First-principles data

At the transition-state theory on HSE06-D3(BJ)//r2SCAN+rVV10 level, the reaction O-Ni(acac)* + H2O → O-Ni(OH)* + Hacac (co-reactant's ligand exchange; following O-H* + Ni(acac)2 → O-Ni(acac)* + Hacac; the grafted Ni is bonded to one O and one OH of the surface) on hydroxylated α-cristobalite SiO2(101) with 4.9 single silanols per nm² (1.63 nm² cell) (remark: r2SCAN+rVV10 missed its lab check on barriers; the products lie above the transition state; the saddle may be that of another motion) shows a log10 of the rate of crossing the barrier in s⁻¹ (from the gas at 1 Torr, per free site, 100 °C) of -12.3, a log10 of the rate of crossing the barrier in s⁻¹ (from the gas at 1 Torr, per free site, 200 °C) of -9.2, a log10 of the rate of crossing the barrier in s⁻¹ (from the gas at 1 Torr, per free site, 300 °C) of -7.2, a log10 of the rate of crossing the barrier in s⁻¹ (from the gas at 1 Torr, per free site, 400 °C) of -5.8, a log10 of the rate constant of crossing the barrier in s⁻¹ (from the adsorbed state, 100 °C) of -11.1 and a log10 of the rate constant of crossing the barrier in s⁻¹ (from the adsorbed state, 200 °C) of -6.0.
According to rev-vdW-DF2, OOH adsorbate on Ru(0001) predosed with 1.3 hfac per square nanometre (1.59 nm² cell, hfac: hexafluoroacetylacetonate) (remark: this method missed its lab check on clean surfaces) has a formation energy (against H2O(g) and H2(g)) of 2.50 eV.
According to r2SCAN with semicore states, an In atom (bonded to 6 O at 2.08 to 2.41 Å) in amorphous indium-zinc oxide (5:1 In:Zn) (defect-free, quenched sample 4) (remark: such values missed their lab check, which had only other elements; a learned potential made the glass; the sign means little, as η is near 1) has a quadrupole coupling C_Q of ¹¹⁵In of 230 MHz.
According to r2SCAN+rVV10//rev-vdW-DF2, the reaction Co(CO)3(NO)* → Co(CO)3* + NO* on Si-terminated CoSi2(111) precovered with 5.4 Co per nm² (1.12 nm² cell) (remark: the same calculation in rev-vdW-DF2 missed its lab check on clean surfaces' barriers) has an energy of the transition state relative to the gas-phase reactant of -2.30 eV.
According to r2SCAN meta-GGA, a Zn atom (bonded to 4 O; 3.30 Å from the defect) at an O vacancy holding two H (charge 0; as two H on metals; the missing O was bonded to 2 Ga and 1 Zn; nearest metals Ga at 1.7 Å, Ga at 2.0 Å, Zn at 2.4 Å, Zn at 3.0 Å and Zn at 3.3 Å) in amorphous gallium-zinc oxide (1:1 Ga:Zn) (remark: not checked against measurements; a learned potential made the glass; with the core hole its sign may differ) has an initial-state Zn 1s binding-energy shift (relative to its element's mean in the defect-free film) of 0.31 eV and an initial-state Zn 1s binding-energy shift (relative to the same atom without the defect) of -0.14 eV.
According to r2SCAN meta-GGA, a pair made of aluminum-site hafnium and oxygen-site nitrogen in rhombohedral lanthanum aluminium oxide (R-3c) (charge +2) has a Bader charge of O (one atom 3.1 Å from the defect's centre) of -1.44 e, a Bader charge of La (one atom 3.1 Å from the defect's centre) of 2.14 e, a Bader charge of O (one atom 3.3 Å from the defect's centre) of -1.55 e, a Bader charge of O (one atom 3.4 Å from the defect's centre) of -1.57 e, a Bader charge of O (one atom 3.5 Å from the defect's centre) of -1.54 e and a Bader charge of O (one atom 3.6 Å from the defect's centre) of -1.56 e.
According to ωB97M-V/C-PCM//B3LYP-D4, the aqueous cleavage of the Al-As bond of Al(OH)2(H2O)-AsH2 (a cluster model of AlAs) by H3PO4 (3 further explicit waters, etchant at 1 mol/L, an alternative to the lowest path found, direct path with no adduct) (remark: this method missed its lab check; the metal has fewer neighbors than in many solids, so may react far more easily than its film; the metal may hold too few waters; ωB97M-V's barriers on metals are below measured ones) has a Gibbs energy barrier at 25 °C (largest rise from the reactants or any minimum reached first) of 43.3 kJ/mol.
According to transition-state theory on r2SCAN+rVV10, the reaction Ti-O + H2S → Ti-SH + H-O of one molecule with one Ti-O bond in amorphous TiO2 (at one 1.88 Å bond picked for a low transition state, with the attacked Ti bonded to 6 O, and the leaving O to 3 Ti at angles of 94° and 131° to the bond) (remark: not checked against measurements; a learned potential made the glass; other bonds change too; the attacked bond doesn't fully break; a higher saddle may lie on the way; no tunnelling or back reaction) has a log10 of the prefactor in s⁻¹ (including the zero-point term, 25 °C) of 14.4, a log10 of the prefactor in s⁻¹ (including the zero-point term, 400 °C) of 13.6 and a log10 of the prefactor in s⁻¹ (including the zero-point term, 900 °C) of 13.4.
At the HSE06 (relaxed in HSE06) + transition-state theory with r2SCAN prefactors level, O interstitial in amorphous In-Zn-O (In:Zn = 1:1) (mean over sites) (remark: a learned potential made the glass; not checked against measurements; it may sooner change its charge at most sites; a lower hop is often missed) shows a log10 of the lowest-barrier hop's rate per second (charge 0, the O-O bond passes to another pair of O, at 100 °C) of -7.4, a log10 of the lowest-barrier hop's rate per second (charge 0, the O-O bond passes to another pair of O, at 250 °C) of -1.5 and a log10 of the lowest-barrier hop's rate per second (charge 0, the O-O bond passes to another pair of O, at 400 °C) of 1.7.
At the rev-vdW-DF2//r2SCAN+rVV10 level, the etch step (*N)2SiF2 + HF(g) + H2O(g) → (*N)SiF3 + *NH + H2O(g) (HF breaking the Si-N back bond, with H2O as the proton's relay; once the site has reacted with 1 HF) on amorphous Si3N4 with 4.3 NH2 and 4.3 NH per nm² (at the Si that starts bonded to F at 1.59, F at 1.60, N at 1.71 and N at 1.73 Å, whose 1.71 Å bond breaks, 1.16 nm² cell) (remark: not checked against measurements; a proton is already shared or passed in the adsorbed state; one patch of a glass that a learned potential made; one site of one small amorphous model; the surface is metastable, as it has a lower form) shows a co-adsorption energy of both molecules before reaction (negative if bound) of -1.34 eV.
According to rev-vdW-DF2, a bilayer of GaSe-type GaInS2 (S-Ga-In-S from the bottom) on PtSe2 in AbC CbbC stacking (sites lettered from the bottom, anions in capitals, strained to a common lattice) (remark: not checked against measurements; sensitive to the choice of valence shells) has an energy relative to AbC AccA stacking of 84.15 meV per unit cell and an interlayer spacing between the facing atomic planes of 3.756 Å.
At the optB86b-vdW on r2SCAN geometries level, cadmium diffusion via vacancies in titanium(III) nitride (Fm-3m) (on Ti's site, paired with a vacancy of Ti) (remark: not checked against measurements; activation energies built on it missed their lab check) shows a migration barrier (in all three dimensions) of 3.56 eV and a top of the highest hop in which the guest moves (above the lowest guest-vacancy pair) of 1.19 eV.
At the LAK on r2SCAN geometries level, an H atom (of a hydroxyl; nearest O at 0.989 and 1.79 Å; its O has Ga at 1.86 Å (which has 4 O), In at 2.32 Å (4 O)) at interstitial H (charge -1; as a hydroxyl; nearest metals Ga at 2.4 Å, In at 2.6 Å, Ga at 2.7 Å, Ga at 2.9 Å and Ga at 2.9 Å) in amorphous In-Ga oxide (In:Ga = 1:5) (remark: such values missed their lab check, which had only other elements; a learned potential made the glass; metals trap two of the electrons, and in HSE06 such forms are almost never as stable as charge +1) shows a quadrupole coupling C_Q of ²H of 0.219 MHz and a field-gradient asymmetry η of 0.13.
At the r2SCAN+rVV10 level, the band of the rock of SiH3 bonded to Si (2 modes per cell) at the reacting site after the step Si2H6(g) → Si2H5* + H* (at two bonded surface atoms (bare Si and bare Ge)) on otherwise hydrogen-covered silicon (110) face (1.3 nm² cell) (remark: the product may have lower forms) shows a harmonic wavenumber of the band's lowest mode of 505 cm-1, a harmonic wavenumber of the band's highest mode of 518 cm-1, a harmonic wavenumber (as seen by a field normal to the surface) of 505 cm-1 and a harmonic wavenumber (as seen by a field parallel to the surface) of 511 cm-1.
At the optB88-vdW on rev-vdW-DF2 geometries level, an ordered monolayer of the sulfonic acid C12H26O3S (R-SO3H → RSO3* + H*, R = dodecyl, H* on a surface anion) on bare (100) surface of MgO (3.25 molecules per nm², 2 per cell) (remark: not checked against measurements) shows a reaction energy per molecule (from the uncoated surface and the gas, negative if favourable) of -3.44 eV.
At the r2SCAN meta-GGA level, near-interface O vacancy in SiO2/GaN(1-100) (1.5 Å into the amorphous SiO2 from interface 1, at a site bonded to 2 Si, Fermi level at the VBM of GaN, against O2 molecules) (remark: one site in one model; not checked against measurements) shows a formation energy (charge 0) of 5.28 eV.